Within r²SCAN, AlP3O9 in C2/c is found to have a calculated energy gap of 6.60 eV.